Relaxed structures from a DFT study of COOH adsorbed on Ru(0001) precovered with 5.9 O per nm²

They can include metastable forms and reference structures, such as a clean host or a free molecule. Learned potentials proposed many of the starting structures, and made any amorphous part.

A slab (CHO8Ru64), relaxed in rev-vdW-DF2 with the first 32 atoms held:
74
Lattice="10.8425 0 0 -5.4212 9.3898 0 0 0 22.5" pbc="T T F"
Ru 0 1.565 6
Ru 2.711 1.565 6
Ru 5.421 1.565 6
Ru 8.132 1.565 6
Ru -1.355 3.912 6
Ru 1.355 3.912 6
Ru 4.066 3.912 6
Ru 6.777 3.912 6
Ru -2.711 6.26 6
Ru 0 6.26 6
Ru 2.711 6.26 6
Ru 5.421 6.26 6
Ru -4.066 8.607 6
Ru -1.355 8.607 6
Ru 1.355 8.607 6
Ru 4.066 8.607 6
Ru 1.355 0.783 8.138
Ru 4.066 0.783 8.138
Ru 6.777 0.783 8.138
Ru 9.487 0.783 8.138
Ru 0 3.13 8.138
Ru 2.711 3.13 8.138
Ru 5.421 3.13 8.138
Ru 8.132 3.13 8.138
Ru -1.355 5.477 8.138
Ru 1.355 5.477 8.138
Ru 4.066 5.477 8.138
Ru 6.777 5.477 8.138
Ru -2.711 7.825 8.138
Ru 0 7.825 8.138
Ru 2.711 7.825 8.138
Ru 5.421 7.825 8.138
Ru 8.136 1.555 10.246
Ru 1.365 3.902 10.25
Ru -0.012 1.583 10.286
Ru 2.708 1.59 10.301
Ru 5.429 1.579 10.282
Ru -1.344 3.895 10.266
Ru 4.067 3.904 10.254
Ru 6.783 3.895 10.27
Ru -2.713 6.284 10.268
Ru 0 6.278 10.295
Ru 2.714 6.274 10.314
Ru 5.42 6.277 10.301
Ru -4.067 8.593 10.258
Ru -1.349 8.592 10.26
Ru 1.356 8.592 10.262
Ru 4.075 8.591 10.264
Ru -1.37 5.504 12.297
Ru 6.819 5.48 12.333
Ru 1.355 0.832 12.364
Ru 4.06 0.83 12.361
Ru 6.765 0.875 12.374
Ru 9.493 0.895 12.385
Ru -0.045 3.09 12.387
Ru 2.704 3.085 12.434
Ru 5.463 3.078 12.375
Ru 8.124 3.143 12.408
Ru 1.329 5.534 12.379
Ru 4.089 5.531 12.382
Ru -2.702 7.801 12.418
Ru 0.014 7.79 12.442
Ru 2.715 7.786 12.45
Ru 5.411 7.797 12.436
O 1.267 3.965 13.596
O 4.153 3.958 13.583
O -4.062 8.662 13.602
O -1.348 8.673 13.607
O 1.369 8.698 13.611
O 4.065 8.71 13.607
C 7.769 3.903 14.275
O 7.18 5.018 14.393
H 8.569 2.472 15.202
O 8.116 3.314 15.419

A slab (CHO8Ru64), relaxed in rev-vdW-DF2 with the first 32 atoms held:
74
Lattice="10.8425 0 0 -5.4212 9.3898 0 0 0 22.5" pbc="T T F"
Ru 0 1.565 6
Ru 2.711 1.565 6
Ru 5.421 1.565 6
Ru 8.132 1.565 6
Ru -1.355 3.912 6
Ru 1.355 3.912 6
Ru 4.066 3.912 6
Ru 6.777 3.912 6
Ru -2.711 6.26 6
Ru 0 6.26 6
Ru 2.711 6.26 6
Ru 5.421 6.26 6
Ru -4.066 8.607 6
Ru -1.355 8.607 6
Ru 1.355 8.607 6
Ru 4.066 8.607 6
Ru 1.355 0.783 8.138
Ru 4.066 0.783 8.138
Ru 6.777 0.783 8.138
Ru 9.487 0.783 8.138
Ru 0 3.13 8.138
Ru 2.711 3.13 8.138
Ru 5.421 3.13 8.138
Ru 8.132 3.13 8.138
Ru -1.355 5.477 8.138
Ru 1.355 5.477 8.138
Ru 4.066 5.477 8.138
Ru 6.777 5.477 8.138
Ru -2.711 7.825 8.138
Ru 0 7.825 8.138
Ru 2.711 7.825 8.138
Ru 5.421 7.825 8.138
Ru -0.002 1.562 10.25
Ru -2.705 6.244 10.249
Ru 0.001 6.253 10.244
Ru 2.702 6.261 10.248
Ru 2.717 1.542 10.286
Ru 8.134 1.545 10.253
Ru 5.433 1.554 10.25
Ru -1.337 3.941 10.296
Ru 4.077 3.93 10.276
Ru 6.756 3.928 10.29
Ru 1.34 3.959 10.298
Ru 5.434 6.239 10.285
Ru -4.052 8.621 10.28
Ru -1.37 8.621 10.289
Ru 1.368 8.627 10.289
Ru 4.053 8.634 10.285
Ru 2.711 3.137 12.313
Ru 0.008 7.841 12.35
Ru 5.408 7.847 12.296
Ru 1.444 0.736 12.383
Ru 3.993 0.723 12.384
Ru 6.791 0.727 12.442
Ru 9.45 0.737 12.437
Ru -0.005 3.157 12.366
Ru 5.395 3.218 12.381
Ru 8.133 3.17 12.36
Ru 6.696 5.426 12.389
Ru 4.171 5.459 12.378
Ru -2.736 7.915 12.384
Ru 2.738 7.881 12.362
Ru -1.328 5.428 12.45
Ru 1.33 5.41 12.611
O 0.085 1.551 13.559
O 5.323 1.6 13.555
O 8.118 1.667 13.643
O -2.809 6.294 13.553
O 2.894 6.359 13.6
O -0.061 6.428 13.73
C 1.484 4.25 14.333
O 2.377 3.369 14.403
H 0.27 5.371 15.202
O 0.851 4.6 15.434

A slab (CHO8Ru64), relaxed in rev-vdW-DF2 with the first 32 atoms held:
74
Lattice="10.8425 0 0 -5.4212 9.3898 0 0 0 22.5" pbc="T T F"
Ru 0 1.565 6
Ru 2.711 1.565 6
Ru 5.421 1.565 6
Ru 8.132 1.565 6
Ru -1.355 3.912 6
Ru 1.355 3.912 6
Ru 4.066 3.912 6
Ru 6.777 3.912 6
Ru -2.711 6.26 6
Ru 0 6.26 6
Ru 2.711 6.26 6
Ru 5.421 6.26 6
Ru -4.066 8.607 6
Ru -1.355 8.607 6
Ru 1.355 8.607 6
Ru 4.066 8.607 6
Ru 1.355 0.783 8.138
Ru 4.066 0.783 8.138
Ru 6.777 0.783 8.138
Ru 9.487 0.783 8.138
Ru 0 3.13 8.138
Ru 2.711 3.13 8.138
Ru 5.421 3.13 8.138
Ru 8.132 3.13 8.138
Ru -1.355 5.477 8.138
Ru 1.355 5.477 8.138
Ru 4.066 5.477 8.138
Ru 6.777 5.477 8.138
Ru -2.711 7.825 8.138
Ru 0 7.825 8.138
Ru 2.711 7.825 8.138
Ru 5.421 7.825 8.138
Ru 2.714 1.538 10.284
Ru 5.432 1.548 10.255
Ru 8.138 1.537 10.256
Ru -0.001 1.558 10.253
Ru -1.345 3.931 10.3
Ru 1.343 3.934 10.281
Ru 4.074 3.933 10.255
Ru 6.761 3.929 10.271
Ru -2.705 6.246 10.251
Ru 0.005 6.241 10.258
Ru 5.427 6.226 10.289
Ru 2.713 6.25 10.251
Ru -4.052 8.625 10.278
Ru -1.365 8.621 10.295
Ru 1.361 8.63 10.309
Ru 4.053 8.631 10.285
Ru 2.707 3.159 12.292
Ru 5.386 3.176 12.345
Ru 5.414 7.844 12.31
Ru 3.988 0.741 12.394
Ru 1.447 0.754 12.387
Ru 9.448 0.752 12.442
Ru 0.029 3.183 12.367
Ru 8.133 3.174 12.361
Ru -1.343 5.427 12.444
Ru 1.333 5.436 12.44
Ru -2.725 7.92 12.383
Ru 0.005 7.876 12.373
Ru 2.727 7.88 12.369
Ru 6.79 0.738 12.45
Ru 4.128 5.432 12.458
Ru 6.728 5.424 12.454
O 0.093 1.582 13.559
O 5.321 1.602 13.587
O -2.733 6.332 13.578
O -0.003 6.349 13.632
O 2.736 6.315 13.584
O 8.125 1.678 13.65
C 5.43 5.992 14.143
O 5.419 7.257 14.323
H 5.465 4.311 15.031
O 5.443 5.261 15.27

A slab (CHO8Ru64), relaxed in rev-vdW-DF2 with the first 32 atoms held:
74
Lattice="10.8425 0 0 -5.4212 9.3898 0 0 0 22.5" pbc="T T F"
Ru 0 1.565 6
Ru 2.711 1.565 6
Ru 5.421 1.565 6
Ru 8.132 1.565 6
Ru -1.355 3.912 6
Ru 1.355 3.912 6
Ru 4.066 3.912 6
Ru 6.777 3.912 6
Ru -2.711 6.26 6
Ru 0 6.26 6
Ru 2.711 6.26 6
Ru 5.421 6.26 6
Ru -4.066 8.607 6
Ru -1.355 8.607 6
Ru 1.355 8.607 6
Ru 4.066 8.607 6
Ru 1.355 0.783 8.138
Ru 4.066 0.783 8.138
Ru 6.777 0.783 8.138
Ru 9.487 0.783 8.138
Ru 0 3.13 8.138
Ru 2.711 3.13 8.138
Ru 5.421 3.13 8.138
Ru 8.132 3.13 8.138
Ru -1.355 5.477 8.138
Ru 1.355 5.477 8.138
Ru 4.066 5.477 8.138
Ru 6.777 5.477 8.138
Ru -2.711 7.825 8.138
Ru 0 7.825 8.138
Ru 2.711 7.825 8.138
Ru 5.421 7.825 8.138
Ru 8.133 1.577 10.247
Ru -1.361 8.597 10.248
Ru 0.003 1.573 10.291
Ru 2.709 1.573 10.304
Ru 5.422 1.579 10.299
Ru -1.365 3.9 10.264
Ru 1.359 3.901 10.295
Ru 4.072 3.906 10.252
Ru 6.788 3.895 10.275
Ru -2.702 6.28 10.299
Ru -0.008 6.264 10.265
Ru 2.72 6.263 10.251
Ru 5.412 6.272 10.291
Ru -4.056 8.588 10.251
Ru 1.351 8.604 10.258
Ru 4.093 8.604 10.251
Ru 6.789 0.769 12.349
Ru 9.456 0.755 12.348
Ru 1.349 5.533 12.327
Ru -0.011 7.829 12.342
Ru 4.105 0.823 12.376
Ru 1.317 0.865 12.39
Ru 0.092 3.1 12.401
Ru 2.628 3.072 12.395
Ru 5.403 3.101 12.435
Ru -1.336 5.506 12.357
Ru 6.784 5.509 12.369
Ru 4.067 5.552 12.368
Ru -2.709 7.769 12.45
Ru 2.705 7.776 12.361
Ru 5.358 7.785 12.379
Ru 8.115 3.108 12.5
O -1.211 3.969 13.596
O 3.951 3.954 13.564
O -4.163 8.658 13.578
O -1.293 8.664 13.619
O 8.133 1.401 13.689
O 6.725 4.026 13.655
C 2.202 7.18 14.257
O 1.637 6.056 14.398
H 2.814 8.737 15.136
O 2.416 7.871 15.373

A slab (CHO8Ru64), relaxed in rev-vdW-DF2 with the first 32 atoms held:
74
Lattice="10.8425 0 0 -5.4212 9.3898 0 0 0 22.5" pbc="T T F"
Ru 0 1.565 6
Ru 2.711 1.565 6
Ru 5.421 1.565 6
Ru 8.132 1.565 6
Ru -1.355 3.912 6
Ru 1.355 3.912 6
Ru 4.066 3.912 6
Ru 6.777 3.912 6
Ru -2.711 6.26 6
Ru 0 6.26 6
Ru 2.711 6.26 6
Ru 5.421 6.26 6
Ru -4.066 8.607 6
Ru -1.355 8.607 6
Ru 1.355 8.607 6
Ru 4.066 8.607 6
Ru 1.355 0.783 8.138
Ru 4.066 0.783 8.138
Ru 6.777 0.783 8.138
Ru 9.487 0.783 8.138
Ru 0 3.13 8.138
Ru 2.711 3.13 8.138
Ru 5.421 3.13 8.138
Ru 8.132 3.13 8.138
Ru -1.355 5.477 8.138
Ru 1.355 5.477 8.138
Ru 4.066 5.477 8.138
Ru 6.777 5.477 8.138
Ru -2.711 7.825 8.138
Ru 0 7.825 8.138
Ru 2.711 7.825 8.138
Ru 5.421 7.825 8.138
Ru -4.054 8.598 10.249
Ru -1.352 8.6 10.249
Ru 0.002 1.581 10.301
Ru 2.711 1.576 10.316
Ru 5.411 1.582 10.277
Ru 8.127 1.585 10.265
Ru -1.344 3.901 10.258
Ru 1.357 3.893 10.258
Ru 4.073 3.899 10.257
Ru 6.774 3.898 10.256
Ru -2.711 6.289 10.307
Ru 0.001 6.278 10.293
Ru 2.714 6.262 10.277
Ru 5.417 6.275 10.29
Ru 1.352 8.592 10.261
Ru 4.079 8.598 10.268
Ru 9.448 0.783 12.334
Ru 2.714 7.778 12.316
Ru 1.332 0.834 12.382
Ru 4.102 0.831 12.381
Ru 6.829 0.788 12.36
Ru 0.022 3.099 12.43
Ru 2.714 3.091 12.444
Ru 5.419 3.096 12.431
Ru 8.126 3.126 12.392
Ru -1.359 5.524 12.365
Ru 6.778 5.53 12.365
Ru 1.349 5.569 12.388
Ru 4.072 5.578 12.391
Ru -2.711 7.776 12.44
Ru 0.068 7.787 12.391
Ru 5.366 7.784 12.382
O -1.347 3.958 13.596
O 1.368 3.996 13.616
O 4.07 3.993 13.604
O 6.78 3.977 13.609
O -1.267 8.644 13.587
O -4.153 8.654 13.589
C 7.591 0.75 14.259
O 8.855 0.727 14.405
O 6.837 0.778 15.353
H 7.426 0.795 16.143
